Computed values

When the band of the antisymmetric N-C stretch of CH3 bonded to N (mixed with the rock of CH3 bonded to N; one mode per cell) at the reacting site before the step NMe2* → MeN=CH2* + H* (earlier: NMe2 is adsorbed alone) on adsorbate-free Ru(0001) (cell covering 1.0 square nanometres) is calculated with r2SCAN+rVV10 (remark: such values missed their lab check in r2SCAN+rVV10), the band position (harmonic approximation) is 1133 cm-1.

We ran r2SCAN-D4//ωB97X-D3(BJ) on the gas-phase dissociative electron attachment e⁻ + Nb(O)HEt2 → Nb(O)Et2 + H⁻ (remark: not checked against measurements) and found that its Eth (thermochemical, 0 K) is 2.29 eV.

When a B dopant on a Ga site neighboring a Ga vacancy (B(Ga)–V(Ga)) in wurtzite GaN (P63mc, No. 186) (charge 0, C1 symmetry, local vibrational mode: the 6th highest of 6, mostly of atoms other than the defect's B, in a phonon gap) is calculated with r²SCAN (remark: its lab check passed, but had no case like this; the ground state's spin is unsure), the change in harmonic wavenumber when the defect's boron-11 atom is replaced by boron-10 is 1.4 cm-1 and the harmonic ¹⁴N → ¹⁵N isotope shift for an N atom 1.59 Å from the defect B atom is -6.5 cm-1.

When Mg on Hf's site next to Zr on Hf's site in monoclinic HfO2 (P21/c) (charge 0, atom: Mg with 7 O at 2.03 to 2.33 Å, part of the defect) is calculated with r²SCAN, the ground-state partial charge on magnesium from Bader analysis is 1.71 e.

When a C atom (in C2H6ClO3Si; bonded to 3 H and O) of the adsorbed product of the step O-SiMe2Cl* + O3 → O-SiMeCl(OOOMe)* (earlier: SiMe2Cl2 binds at O-H and loses Cl as HCl) on α-cristobalite SiO2(101) with 4.9 single silanols per nm² (coverage 0.61 per nm²) is calculated with PBEsol ΔSCF on r2SCAN+rVV10 geometries (remark: its lab check passed, but had no case like this; the product may have lower forms), the BE(C 1s) relative to E_vac of the surface prior to adsorption (single-line experimental calibration) is 292.21 eV.

We ran GGA-PBEsol on the band of the less bonded N-H stretch of hydrogen-bonded NH2 bonded to Hf and Si (one mode per cell) at the reacting site before the step N-HfCl3* + N2H4 → N-HfCl2(NHNH2)* + HCl (earlier: HfCl4 binds at N-H and loses Cl as HCl) on β-phase Si3N4 (0001) surface with areal densities of 6.0 NH2/nm² and 6.0 NH/nm² (cell covering 1.5 square nanometres) (remark: not checked against measurements; rough, from few k-points) and found that its infrared intensity per cell, sum of the two in-plane polarizations is 33 km/mol.

When an Au dopant on a Si site (Au(Si)) in zinc-blende GeSi (an ordered alloy, charge +1, spin 1, about C1 symmetry, nucleus: Si with 4 Ge at 2.38 to 2.42 Å, 3.98 Å from the atom with the most spin) is calculated with r2SCAN on HSE06 geometries (remark: the ground state is unsure; the isotropic part lacks core polarization), the isotropic part of the ²⁹Si hyperfine tensor is -7.09 MHz and the A_dip(²⁹Si) (A∥ = A_iso + 2A_dip) is -1.80 MHz.

When Pd diffusion by exchange with a vacancy in Si2W (I4/mmm, No. 139) (replacing tungsten, with a tungsten-site vacancy as its partner) is calculated with optB86b-vdW on r2SCAN geometries (remark: not checked against measurements; may not be converged with the cell's size), the impurity–vacancy binding energy (positive if attractive) is 0.32 eV.

When one W interstitial in phosphorus-doped silica glass with one P per eight Si (average of the lowest-energy sites of the cells) is calculated with DD-PBE0 on r2SCAN geometries (remark: not checked against measurements; the glass is a bond-switching model; this method may prefer other sites), the (3+/2+) CTL above the VBM is 3.76 eV and the (2+/1+) CTL above the VBM is 4.33 eV.

When gaseous TeHPh (name: hydrido(phenyl)tellurium) is calculated with binary-encounter-Bethe (BEB) theory on G0W0 levels//ωB97X-D3(BJ) (remark: this method missed its lab check), the peak electron-impact total ionization cross section (TICS) is 20.0 Å².

We ran r²SCAN on a Mg dopant on a Si site neighboring a P dopant on a Si site (Mg(Si)–P(Si)) in 4H-CSi (P63mc, No. 186) (4H polytype, charge -1, on the Si site with 4 C at 1.88 to 1.89 Å, atom: Mg with 4 C at 2.07 to 2.11 Å, part of the defect) and found that its ground-state partial charge on magnesium from Bader analysis is 1.56 e.

When V_O + 2 H near the a-ZrO2/a-Al2O3 interface (0.1 Å into the a-Al2O3 from interface 1) is calculated with HSE (remark: one site in one model; the defect moves or rebonds away from this site; a lower structure may be missing; the passivant doesn't stay bonded at the defect; its depth differs with its charge; not checked against measurements), the energy gained by binding 2 separate interstitial H atoms from 5.8 Å into a-ZrO2 (positive if bound), EF at the top of the a-ZrO2 valence band is -1.74 eV and the Eb (positive = bound) vs. 2 isolated interstitial H atoms 5.8 Å into a-ZrO2, EF at midgap of a-ZrO2 is -1.74 eV.

We ran harmonic transition-state theory on optB88-vdW//rev-vdW-DF2 on the reaction TaCl5* → TaCl4* + Cl* on Al-terminated Al3Ta(110) precovered with 5.0 C2H5 per nm² (1.4 nm² cell) (remark: the same calculation in rev-vdW-DF2 missed its lab check on clean surfaces' barriers; the layer rearranges into a higher form than its reference, and a lower one may exist; no saddle was found on the path; may be too fast, as any rise to the separated fragments isn't counted) and found that its log10(k1/s⁻¹), forward step, T = 200 °C is 4.4, its log10(k1/s⁻¹), forward step, T = 300 °C is 6.2, its log10(k1/s⁻¹), forward step, T = 400 °C is 7.4 and its log10 of the reactive sticking coefficient at 300 °C, neglecting site blocking by the layer is -5.7.

When an In atom (bonded to 5 O at 2.10 to 2.25 Å) in amorphous oxide of In and Zn in the atomic ratio 1:2 (no defects, quench #4) is calculated with r2SCAN with semicore states (remark: such values missed their lab check, which had only other elements; a learned potential made the glass), the C_Q(¹¹⁵In) is 116 MHz.

When one impact of a neutral 25 eV Ar atom on one-layer-thick 2D WSe2 (at normal incidence onto a 0 K slab, trajectory passing 1.12 Å from Se at the top and 1.16 Å from W 1.7 Å lower, depths measured from the host's highest atom, positive downward, negative above) is calculated with r2SCAN molecular dynamics (remark: one trajectory, not a mean), the slab KE at t = 59.8 fs is 9.71 eV, the slab KE at t = 75 fs is 10.38 eV, the slab KE at t = 88.1 fs is 8.98 eV, the slab KE at t = 112.3 fs is 6.44 eV, the slab KE at t = 124.1 fs is 5.94 eV and the slab KE at t = 165.2 fs is 7.05 eV.

When near-surface diffusion of N away from the bulk in Si/Ti-terminated TiSi(210) (axes b < c < a, the most weakly bound atom of an adsorbed layer of 5.1 N atoms/nm² (5 per cell), with the others left on the surface, from its most stable site up to 2.15 Å deep to that on the surface) is calculated with RPBE on rescaled rev-vdW-DF2 geometries (remark: not checked against measurements), the overall activation barrier Ea (not ZPE-corrected) is 0.81 eV.

When Ca on Al's site next to Hf on Al's site in alpha-Al2O3 (R-3c) (charge +1, spin 1/2, about C1 symmetry, nucleus: Ca with 6 O at 2.06 to 2.41 Å, part of the defect, 4.07 Å from the atom with the most spin) is calculated with DD-PBE0 on HSE06 geometries, the ⁴³Ca quadrupolar coupling constant CQ is -5.95 MHz and the N↑ − N↓ in the atom's Voronoi cell is 0.015 electrons.

We ran transition-state theory on r2SCAN+rVV10 on the reaction Si-O + CH3OH → Si-OCH3 + H-O of one molecule with one Si-O bond in vitreous La2Si2O7 (one scissile bond (1.62 Å, chosen for a low TS), attacked Si center bound to 4 O, leaving-group O to 1 Si and 2 La at 85° and 125° to the scissile bond) (remark: not checked against measurements; a learned potential made the glass; other bonds change too; the search is unsure in glasses with a metal; rough, as the saddle's unstable mode wasn't resolved; no tunnelling or back reaction) and found that its log10 per-bond rate (s⁻¹, equilibrated with 1 bar of gas, 400 °C) is 3.0 and its log10 per-bond rate (s⁻¹, equilibrated with 1 bar of gas, 900 °C) is 3.2.

We ran r²SCAN on Al-substituted CdTe (F-43m, 3.12% Al occupancy on the Cd site, 4.5×10²⁰ cm⁻³) (ordered neutral dopants, undoped-host lattice (r2SCAN+rVV10), site sym. -43m) (remark: not checked against measurements) and found that its mean Al nearest-neighbour bond length is 2.663 Å, its shift of Al away from its nominal lattice site is 0.00 Å and its average bond length of the replaced host atom before doping is 2.822 Å.

We ran HSE06 on r2SCAN geometries on an O atom (bonded to 2 In, 1 Ga and 1 Zn; 3.41 Å from the defect) at interstitial H (charge +1; as a hydroxyl; nearest metals Ga at 2.4 Å, Zn at 2.5 Å, In at 2.6 Å, In at 3.1 Å and Zn at 3.1 Å) in a-InGaZnO4 model prepared by cooling at 3 K/ps (remark: such values missed their lab check; a learned potential made the glass) and found that its ¹⁷O quadrupole coupling constant (C_Q) is 1.60 MHz.

When S on O's site in monoclinic ZrO2 (P21/c) (charge -1, spin 1/2, on the O site with 3 Zr at a mean 2.09 Å, about C1 symmetry, nucleus: S with 4 Zr at 2.39 to 3.07 Å and 2 O at 2.69 to 2.72 Å, part of the defect, 2.42 Å from the atom with the most spin) is calculated with HSE (remark: the isotropic part lacks core polarization), the ³³S HFC tensor principal component (smallest in magnitude) is -3.64 MHz, the ³³S A-tensor eigenvalue with the middle absolute value is -3.92 MHz and the ³³S A-tensor eigenvalue with the largest absolute value is -4.34 MHz.

When a C dopant on an O site neighboring a Ti dopant on an In site (C(O)–Ti(In)) in bixbyite In2O3 (charge +2, C1 symmetry, local vibrational mode: the 2nd highest of 2, mainly a stretch of Ti-C) is calculated with RPBE at r2SCAN's lattice (remark: its lab check passed, but had no case like this), the harmonic wavenumber ν̃ is 690 cm-1.

When (Ge,Ti)-codoped Hf0.5Zr0.5O2 in the non-polar Pbcn phase, with Ge on 3.12% and Ti on 3.12% of cation sites (σ = 0, single SQS configuration, Hf15Zr15GeTiO64) is calculated with r2SCAN+rVV10, the mean net Bader charge of Ge is 2.56 e, the mean net Bader charge of Hf is 2.74 e, the mean net Bader charge of Zr is 2.70 e, the mean net Bader charge of Ti is 2.38 e and the mean net Bader charge of O is -1.35 e.

When HF2⁻ attack on an InF2(H2O)-OIn(OH)2(H2O) cluster representing In2O3 with In–O bond rupture in aqueous medium (extra explicit waters: 3, etchant: 1 M, path: new group binds to the metal first) is calculated with ωB97M-V/SMD//B3LYP-D4 (remark: this method missed its lab check; includes the metal's uptake of water; the metal may hold too few waters; forms with a further bridge, which can be much lower, were left out), the Gibbs free energy of association of the separated reactants into the reactant complex at 25 °C is -82.5 kJ/mol, the Gibbs free energy change at 25 °C from the separated reactants to transition state 1 (In-F bond-forming step) is -51.6 kJ/mol, the Gibbs free energy of TS2 (In–F bond formation) relative to the separated reactants at 25 °C is -63.7 kJ/mol and the third-intermediate free energy relative to infinitely separated reactants (non-water ligand added to the metal, bond still intact, T = 25 °C) is -60.6 kJ/mol.

We ran r²SCAN on Sn-substituted InAs (F-43m, 3.12% Sn occupancy on the As site, 5.6×10²⁰ cm⁻³) (neutral dopant superlattice, r2SCAN+rVV10 cell parameters of the undoped host) (remark: the same calculation in HSE06 missed its lab check) and found that its change in m_opt with SOC relative to without SOC (undoped host, RBA, matched hole density) is 24 %.

We ran HSE on Cr on Al's site in Al4Sb3As (P-43m) (an ordered alloy) (remark: this method missed its lab check on levels) and found that its zero-phonon line (ZPL) for electron capture at q = 0 is 0.72 eV, its Franck-Condon shift dFC for capture of an electron by a center of charge 0 is 0.11 eV, its average phonon energy for electron capture in charge state 0 is 31 meV, its Huang–Rhys factor S (lower bound, electron capture, q = 0) is 3.7, its classical activation energy for non-radiative electron capture by a centre of charge 0 is 0.83 eV and its PL peak position for radiative electron capture by the 0 charge state is 0.61 eV.

When the reactant-side complex along the gas-phase abstraction path from Ti(CH3)Cl3 + CH3 to Ti(CH3)Cl2 + CH3Cl (multiplicity = 2) is calculated with PW6B95-D3(BJ)//ωB97X-D3(BJ) (remark: not checked against measurements), the ΔH(298 K) relative to separated reactants is -11.8 kJ/mol.

We ran binary-encounter-Bethe (BEB) theory on G0W0 levels//ωB97X-D3(BJ) on gaseous Zr(OMe)4(OMe2) (name: (dimethyl ether)tetramethoxozirconium) (remark: not checked against measurements) and found that its kiz (Maxwellian, Te = 2 eV) is 7.8e-16 m³/s, its kiz (Maxwellian, Te = 3 eV) is 6.3e-15 m³/s, its kiz (Maxwellian, Te = 5 eV) is 4.1e-14 m³/s and its kiz (Maxwellian, Te = 10 eV) is 2.2e-13 m³/s.

When S on Si's site next to interstitial N in diamond cubic Si (Fd-3m) (charge 0, spin 1/2, about Cs symmetry) is calculated with PBEsol on HSE06 geometries (remark: the cell is far too small for this state), the N↑ − N↓ summed over all N atoms is 0.00 electrons, the N↑ − N↓ summed over all S atoms is 0.04 electrons and the N↑ − N↓ summed over all Si atoms is 0.96 electrons.

When the reaction Ir(C2H4)2(Cp)* → Ir(cyclo[CCHCHCHCH])(C2H4)2* + H* on Ir(111) precovered with 5.6 NH per nm² (1.61 nm² of surface per periodic cell) is calculated with harmonic transition-state theory on r2SCAN+rVV10//rev-vdW-DF2 (remark: the same calculation in rev-vdW-DF2 missed its lab check on clean surfaces' barriers; the layer rearranges into a lower form than its reference; counts from the reactant's rearranged layer; the search may have missed a lower arrangement of the layer; may be too fast, as any rise to the separated fragments isn't counted), the log10(k1/s⁻¹), forward step, T = 200 °C is 8.5, the log10(k1/s⁻¹), forward step, T = 300 °C is 9.2 and the log10(k1/s⁻¹), forward step, T = 400 °C is 9.6.

We ran HISS + transition-state theory with a kT/h prefactor on a Si dangling bond (backed by three Si, a centre of the Pb family) near the interface of SiO2/Si(001) (model 2) (1.1 Å into the Si from interface 1, total charge -1, reaction: Si-H → H in one of that atom's back bonds) (remark: one path at one site in one model; a carrier stays in the bands, so the reacting atoms have another charge; the same calculation in HSE06 missed its lab check) and found that its lg(kf/s⁻¹), ZPE-corrected, at 125 °C is -10.3, its lg(kf/s⁻¹), ZPE-corrected, at 400 °C is -0.6, its log10(k_rev/s⁻¹) with zero-point energy correction at 125 °C is 9.3 and its log10(k_rev/s⁻¹) with zero-point energy correction at 400 °C is 11.0.

When fluorine substituting for sulfur in a free-standing black-phosphorus-like puckered SnS monolayer is calculated with rev-vdW-DF2, the stable charge state at midgap Fermi level is 1 e.